First-principles data

At the r2SCAN+rVV10 level, a surface Ge atom (bonded to 2 Ge, and to C of the adsorbate; 0.6 Å below the adsorbate-free surface's top heavy atom) beside reacted CH2 (inserted into a surface Ge-Ge bond) on clean Ge(100)-p(2×2) with buckled dimers (coverage 0.78 per nm²) (remark: other products may be lower) shows a d_Ge-Ge of 2.44 Å and a substrate–adsorbate bond distance d(Ge–C) of 1.91 Å.